Simulation summary

gaseous C2F5Br⁺, doublet, cation of: bromopentafluoroethane by ωB97X-D3(BJ) -> zero-point vibrational energy 0.727 eV, min. harmonic vib. freq. 41 cm-1, harmonic wavenumber of the highest-frequency mode 1420 cm-1
an adatom of Au on free-standing monolayer GeSe (puckered) by dielectric-dependent range-separated hybrid r²SCAN (remark: such values missed their lab check) -> (+/0) defect level above the top of the valence band 1.04 eV, (+/0) defect level below the bottom of the conduction band 1.62 eV, (+1/0) transition level referenced to vacuum -4.48 eV, (0/−) defect level above the top of the valence band 1.42 eV, (0/−) defect level below the bottom of the conduction band 1.23 eV, (0/-1) transition level referenced to vacuum -4.09 eV
bare alpha-Al2O3 (0001), C atom (in C9H24HfN3; bonded to 2 H, N and C; C-N 1.49 Å, C-C 1.52 Å; one of 2 alike) of the adsorbed product of the step Hf(NEtMe)4 → Hf(NEtMe)3* + NEtMe*, surface concentration Γ = 0.73 nm⁻² by HSE06 ΔSCF on r²SCAN+rVV10 geometries (remark: its lab check passed, but had no case like this; the product may have lower forms) -> C 1s XPS binding energy referred to the vacuum level of the surface before adsorption and calibrated to a single measured peak 290.81 eV
Ni at the Σ3 (112)[1-10] symmetric tilt grain boundary (coherent twin) in bcc Mo, substituted for Mo, areal solute concentration 2.74 atoms/nm² by r²SCAN + Landauer transport (remark: this method missed its lab check on pure metals' clean boundaries; may not be converged) -> ΔRA relative to the clean boundary 0.104 fΩ m², specific resistance (resistance × area) 0.765 fΩ m², average probability of electron reflection 47.8 %, G/A (Landauer) 0.6255 ×10¹⁵ S/m²
amorphous 2:1:1 indium-gallium-zinc oxide, O atom (bonded to 2 In, 1 Ga and 1 Zn; 3.94 Å from the defect) at an O vacancy (charge +2; the missing O was bonded to 1 In and 2 Ga; nearest metals In at 2.0 Å, Ga at 2.6 Å, Ga at 2.7 Å, Zn at 3.1 Å and Zn at 3.3 Å) by r2SCAN meta-GGA (remark: such values missed their lab check; a learned potential made the glass) -> ¹⁷O quadrupolar coupling constant C_Q 2.06 MHz, quadrupolar asymmetry parameter ηQ 0.82
free pair of neutral iodine and tantalum atoms, lowest-lying state found, measured from the free-atom dissociation limit by scalar-relativistic MP2 (remark: not checked against measurements; lacks spin-orbit coupling, which matters here) -> interatomic potential energy U(r) at r = 1.8 Å 8.653 eV, interatomic potential energy U(r) at r = 2.2 Å -1.718 eV
hexagonal GaN, fluorine–fluorine complex (F_{i}–F_{i}), lowest-energy configuration for each charge state by r2SCAN meta-GGA (remark: not checked against measurements) -> relaxation volume at charge -2, Fermi level at the top of the valence band 17.3 Å3, charge-state -2 relaxation volume, Fermi level pinned to the conduction band edge 5.9 Å3, biaxial strain coefficient of the formation energy ((001) plane, tensile strain positive) in charge state -2, Fermi energy at the valence-band maximum -162 meV/%, rate of change of the formation energy with uniaxial-stress tensile strain along [100], q = -2, Fermi energy at the valence band edge, lowest value over orientations -61 meV/%, strain coefficient of the formation energy (tension positive) for uniaxial loading along [100] with free lateral relaxation, most positive over orientations, charge -2, Fermi level at EV -42 meV/%
a rearranged form of hydroxylated hexagonal La2O3(0001), with OH, after replacing 0.8 OH per nm² by Br, 1.20 nm² cell by rev-vdW-DF2//r²SCAN+rVV10 -> change in the vacuum level from the unmodified surface, with potentials aligned deep in the slab 0.38 eV
NiSi2 (Fm-3m), randomly distributed substitutional Si on Ni sites, Ni-site fraction 36%, overall site fraction 12.1/100, no phonons, direction-averaged by r²SCAN + Kubo-Greenwood on PBEsol geometries (remark: not checked against measurements; the lattice partly rebuilt itself on relaxing; a cell changed shape, which a film might not allow) -> electrical resistivity in the T → 0 limit 125 μΩ·cm, concentration-normalised residual resistivity of the defects 10 μΩ cm per % of sites
β-Si3N4 (P63/m), Fe on Si's site, charge +1, spin 5/2, about Cs symmetry, nucleus: Si with 4 N at 1.72 to 1.74 Å, 3.03 Å from the atom with the most spin, mean of 4 alike by HSE06 hybrid DFT (remark: a state with opposed spins is lower; not HSE06's ground state) -> spin-up minus spin-down electron count in the atom's Voronoi cell 0.016 electrons, integrated s spin density inside the atomic PAW sphere 0.002 electrons, p-projected spin magnetization within the atom's PAW sphere 0.004 electrons, atomic d spin population ρd (PAW sphere) 0.006 electrons
reaction Ru(cymene)(chd)(g) + 43/2 O2(g) → Ru(s) + 16 CO2(g) + 11 H2O(g), chd: 1,3-cyclohexadiene, cymene: p-cymene by ωB97M-V with measured sublimation enthalpies (remark: this method missed its lab check) -> heat of reaction at 298 K (ΔH) -92.43 eV
tetragonal perovskite TiBaO3, copper substituting for barium (Cu_{Ba}) by r²SCAN with HSE06 band edges (remark: the perfect host is probably unstable at 0 K; such peaks were too low in GaN; this method missed its lab check on levels) -> emission peak energy for radiative electron capture in charge state +1 0.90 eV
additional sodium atom in the amorphous Ru50Ta50 matrix, starting positions at the largest voids, after relaxation, mean over sites by RPBE on r²SCAN geometries (remark: the same calculation in r2SCAN missed its lab check; a learned potential made the glass; single hops understate the barrier to diffusion) -> min Em (single hop) 1.55 eV
amorphous 3:1:1 indium-gallium-zinc oxide, O atom (bonded to 3 In and 1 Zn; 3.12 Å from the defect) at an O vacancy holding one H (charge -1; as H on metal; the missing O was bonded to 3 In; nearest metals In at 1.8 Å, In at 1.9 Å, In at 2.1 Å, Ga at 3.5 Å and In at 3.7 Å) by r2SCAN meta-GGA (remark: not checked against measurements; a learned potential made the glass; it may ionize in a larger cell; metals trap two of the electrons, and in HSE06 such forms are almost never as stable as charge +1; without the cell's charged background, about 0.2 eV higher per unit of positive charge; with the core hole its sign may differ) -> initial-state O 1s core-level shift (CLS) from the mean O binding energy in the defect-free film 0.11 eV, initial-state O 1s core-level binding energy shift relative to the same atom in the defect-free structure 0.06 eV
amorphous 5:1:3 indium-gallium-zinc oxide, O atom (bonded to 3 In and 1 Zn; 2.53 Å from the defect) at an O vacancy holding two H (charge 0; as two H on metals; the missing O was bonded to 3 In and 1 Zn; nearest metals In at 2.0 Å, In at 2.5 Å, Zn at 2.5 Å, In at 2.7 Å and In at 2.8 Å) by r2SCAN meta-GGA (remark: such values missed their lab check; a learned potential made the glass; includes a lasting rearrangement of the glass) -> ¹⁷O quadrupolar coupling constant C_Q 2.82 MHz, quadrupolar asymmetry parameter ηQ 0.59
first intermediate in the aqueous cleavage of the Si-O bond of SiF3-OGe(OH)3 (a cluster model of SiGe's oxide) by HF2⁻, 3 further explicit waters, etchant at 1 mol/L, associative path; at this point: adduct by ωB97M-V/SMD//B3LYP-D4 -> bond order (Wiberg) of the Si–O linkage to the departing fragment 0.70, intrinsic atomic orbital (IAO) charge on the Si center 2.04 e, net atomic charge of the leaving O from IAO population analysis -0.99 e
polar Pca2₁ phase of Hf0.5Zr0.5O2 with 6.25 cat.% Al and compensating vacancies on 1.56% of O sites, (001) film biaxially strained by -2%, one Hf15Zr15Al2O63 SQS, P reversal in 32 f.u., lowest path found, path unconstrained by DFT-LDA (remark: not checked against measurements) -> energy barrier to polarisation reversal, ΔEb 32.3 meV per formula unit
lithium- and silicon-codoped wurtzite AlN, with 8.33% and 16.7% of cation sites occupied, respectively, fully relaxed, single Al36Si8Li4N48 SQS by DFT (PBEsol) (remark: the same calculation in r2SCAN+rVV10 missed its lab check) -> optical dielectric constant normal to the c-axis 4.59, εzz^∞ (z ∥ c) 4.79
Si(111) whose top-layer Si atoms each carry one F, etch step ClF(g) → Cl (on the site's own Si) + F (on the site's own Si), with the surface's Si-Si (the named bond) and Si-F parted (the first reaction of ClF near the Si-Si back bond of (*Si)3SiF), 1.15 nm² slab cell by transition-state theory on rev-vdW-DF2//r²SCAN+rVV10 (remark: r2SCAN+rVV10 missed its lab check on barriers; another bond may react more easily) -> common logarithm of the reaction frequency per free site in s⁻¹ at 25 °C, gas supplied at 1 Torr -1.6, common logarithm of the reaction frequency per free site in s⁻¹ at 250 °C, gas supplied at 1 Torr 0.4, common logarithm of the reaction frequency per free site in s⁻¹ at 600 °C, gas supplied at 1 Torr 1.6, log10 k_ads→TS (s⁻¹) at 25 °C, adsorbed state as reactant 7.3
PtCl3⁻(g) → PtCl2⁻(g) + Cl(g) by ωB97M-V//ωB97X-D3(BJ) (remark: not checked against measurements) -> dissociation energy at 0 K 2.48 eV
polar orthorhombic (Pca21) HfO2, single-domain (101) epitaxial film at 0% in-plane biaxial strain, 1 ∥ long axis, 3 ∥ polarization defined relative to the fluorite phase by r²SCAN+rVV10 (remark: not checked against measurements) -> C44 99 GPa, C55 100 GPa, C66 143 GPa
beta-Ga2O3, zinc substituting for gallium (Zn_{Ga}), lowest-energy configuration for each charge state by HSE06 hybrid DFT (remark: the supercell may bias an open shell's anisotropy; not checked against measurements) -> E_f(strained) − E_f(unstrained) for q = +1 at EF = E_VBM, hydrostatic ΔV/V0 = -1.5% 102 meV, E_f(strained) − E_f(unstrained) for q = +1 at EF = E_VBM, hydrostatic ΔV/V0 = +1.5% -102 meV, change in defect formation energy at -2% biaxial strain in the (001) plane for charge state +1, with the Fermi level at the VBM 295 meV, change in defect formation energy at +2% biaxial strain in the (001) plane for charge state +1, with the Fermi level at the VBM -272 meV, change in defect formation energy at -1% strain under uniaxial stress along [100], charge state +1, Fermi level at the VBM 92 meV, change in defect formation energy at +1% strain under uniaxial stress along [100], charge state +1, Fermi level at the VBM -94 meV
180° DW on (21-30) in wurtzite-type Al0.917Y0.083N, IDB* with kinks 2.5 u.c. apart, migration step = shift of the existing kinks, one random sample, N = 216 sites by HSE06 on r²SCAN+rVV10 geometries (remark: not checked against measurements) -> areal energy density of the domain wall 253 mJ/m²
gas-phase reaction GeH3(iPr) → GeH4 + propene by ωB97M(2)//PBE0-D3(BJ) (remark: not checked against measurements) -> reaction enthalpy at 298 K 100.1 kJ mol⁻¹
3C-SiC, strontium substituting for carbon (Sr_{C}), q = +4, defect density 1×10²⁰ cm⁻³, without phonon-carrier scattering by r²SCAN + T-matrix and Boltzmann transport (remark: this method missed its lab check on dopants that give free carriers; the defect's scattering is probably a little low; rough, as an atom is too loosely held to be harmonic) -> mean phonon-defect scattering rate τ⁻¹ at 2 THz from the force-constant perturbation VK alone 5.9 ns⁻¹, mean phonon-defect scattering rate τ⁻¹ at 3 THz from the force-constant perturbation VK alone 100 ns⁻¹, mean phonon-defect scattering rate τ⁻¹ at 4 THz from the force-constant perturbation VK alone 14 ns⁻¹, mean phonon-defect scattering rate τ⁻¹ at 6 THz from the force-constant perturbation VK alone 40 ns⁻¹, mean phonon-defect scattering rate τ⁻¹ at 8 THz from the force-constant perturbation VK alone 180 ns⁻¹, mean phonon-defect scattering rate τ⁻¹ at 12 THz from the force-constant perturbation VK alone 190 ns⁻¹
amorphous Ta3N5, reaction Ta-N + H2O → Ta-OH + H-N of one molecule with one Ta-N bond, at one 1.91 Å bond picked as typical, with the attacked Ta bonded to 4 N, and the leaving N to 3 Ta at angles of 109° and 133° to the bond by r²SCAN+rVV10 (remark: this method missed its lab check on reaction energies; a learned potential made the glass; other bonds change too; the search is unsure in glasses with a metal; the molecule splits at another bond first; the attacked bond doesn't fully break) -> ΔG_rxn (25 °C, each gas at 1 bar) -0.84 eV, ΔG_rxn (400 °C, each gas at 1 bar) -0.18 eV, ΔG_rxn (900 °C, each gas at 1 bar) 0.68 eV
HfF4(100), reaction Hf* + 4 F* + 3 Hacac(g) → Hf vacancy + HfF(acac)3(g) + 3 HF(g) at a top Hf atom (originally bonded to 6 F), 1.52 nm² cell by RPBE//r²SCAN+rVV10 (remark: r2SCAN+rVV10 missed its lab check on which materials etch) -> overall reaction energy per removed atom 1.78 eV
CO2 adsorbed on the Cu(111) surface by rev-vdW-DF2 -> d(O–C) in the adsorbate 1.17 angstrom
ZrHfO4 (P-1), yttrium substituting for hafnium (Y_{Hf}), ordered phase of the alloy by HSE06 hybrid DFT (remark: not checked against measurements) -> maximum stable charge state 1 e, lowest thermodynamically stable charge state -1 e
gas-phase dissociative electron attachment e⁻ + AsH2(iPr) → AsH(iPr)⁻ + H by B2GP-PLYP-D3(BJ)//ωB97X-D3(BJ) (remark: not checked against measurements) -> thermochemical threshold at 0 K 2.02 eV
the first intermediate in the aqueous cleavage of the Si-Ge bond of SiH2(GeH3)-GeH3 (a cluster model of SiGe) by HF2⁻, 3 further explicit waters, etchant at 1 mol/L, associative path; at this point: adduct by ωB97M-V/SMD//B3LYP-D4 -> bond order (Wiberg) of the Si–Ge linkage to the departing fragment 0.82, intrinsic atomic orbital (IAO) charge on the Si center 0.53 e, net atomic charge of the leaving Ge from IAO population analysis 0.05 e, Wiberg bond index of the newly formed Si–F bond 0.24
gas-phase dissociation SeCl(NMe2) → Se(NMe2) + Cl by ωB97M-V//ωB97X-D3(BJ) (remark: not checked against measurements) -> D_0 2.56 eV